DFT results

CsRbMnF₅ [Pmmm] by r²SCAN+U shifted to the HSE06 gap -> n∞ 1.46, ion-clamped dielectric constant 2.13, real part of the complex refractive index at 589 nm 1.47, birefringence Δn at long wavelengths 0.038, optical anisotropy Δn (589 nm) 0.040, Abbe number (νd) 65
BiOSe [I4/mmm] by r²SCAN shifted to the HSE06 gap -> n∞ 3.17, ion-clamped dielectric constant 10.0, real part of the complex refractive index at 589 nm 3.25, birefringence Δn at long wavelengths 0.228, optical anisotropy Δn (589 nm) 0.390, optical absorption edge at 1 μm⁻¹ (direct transitions only) 1.28 eV
CsLiCeBr₅ [C2/c] by r²SCAN+U shifted to the HSE06 gap -> n∞ 1.60, ion-clamped dielectric constant 2.57, real part of the complex refractive index at 589 nm 1.62, birefringence Δn at long wavelengths 0.022, optical anisotropy Δn (589 nm) 0.023, Abbe number (νd) 49
Li₃Tb₂DyS₆ [C2/m] by r²SCAN shifted to the HSE06 gap -> n∞ 2.33, ion-clamped dielectric constant 5.43, real part of the complex refractive index at 589 nm 2.45, birefringence Δn at long wavelengths 0.097, optical anisotropy Δn (589 nm) 0.119, Abbe number (νd) 15
Mn₂OCl₂ [Fddd] by r²SCAN+U shifted to the HSE06 gap -> n∞ 1.92, ion-clamped dielectric constant 3.69, real part of the complex refractive index at 589 nm 1.97, birefringence Δn at long wavelengths 0.020, optical anisotropy Δn (589 nm) 0.019, Abbe number (νd) 29
K₂NaPmBr₆ [P2₁/c] by r²SCAN+rVV10 shifted to the HSE06 gap -> n∞ 1.75, ion-clamped dielectric constant 3.07, real part of the complex refractive index at 589 nm 1.79, birefringence Δn at long wavelengths 0.007, optical anisotropy Δn (589 nm) 0.007, Abbe number (νd) 31
SrPrCuSe₂S [Cmcm] by r²SCAN shifted to the HSE06 gap -> n∞ 2.55, ion-clamped dielectric constant 6.52, real part of the complex refractive index at 589 nm 2.78, birefringence Δn at long wavelengths 0.077, optical anisotropy Δn (589 nm) 0.076, optical absorption edge at 1 μm⁻¹ (direct transitions only) 2.44 eV
Li₂Dy₂HfS₆ [C2/m] by r²SCAN shifted to the HSE06 gap -> n∞ 2.40, ion-clamped dielectric constant 5.76, real part of the complex refractive index at 589 nm 2.55, birefringence Δn at long wavelengths 0.171, optical anisotropy Δn (589 nm) 0.217, Abbe number (νd) 12
Ac₂FeNpO₈ [P-1] by r²SCAN+U shifted to the HSE06 gap -> n∞ 2.21, ion-clamped dielectric constant 4.88, real part of the complex refractive index at 589 nm 2.35, birefringence Δn at long wavelengths 0.251, optical anisotropy Δn (589 nm) 0.271, optical absorption edge at 1 μm⁻¹ (direct transitions only) 2.32 eV
KPdAsS₄ [I4/mcm] by r²SCAN+rVV10 shifted to the HSE06 gap -> n∞ 2.23, ion-clamped dielectric constant 4.96, real part of the complex refractive index at 589 nm 2.36, birefringence Δn at long wavelengths 0.464, optical anisotropy Δn (589 nm) 0.574, optical absorption edge at 1 μm⁻¹ (direct transitions only) 3.14 eV
Rb2ZrAt6 [Fm-3m] by r²SCAN+rVV10 shifted to the HSE06 gap -> n∞ 2.32, ion-clamped dielectric constant 5.39, real part of the complex refractive index at 589 nm 2.79, optical absorption edge at 1 μm⁻¹ (direct transitions only) 2.21 eV, calculated optical absorption onset relative to Eg 0.12 eV, optical absorption edge at 10 μm⁻¹ (direct transitions only) 2.47 eV
stoiberite (Cu₅V₂O₁₀) by r²SCAN shifted to the HSE06 gap -> n∞ 2.25, ion-clamped dielectric constant 5.07, real part of the complex refractive index at 589 nm 2.38, birefringence Δn at long wavelengths 0.129, optical anisotropy Δn (589 nm) 0.138, Abbe number (νd) 11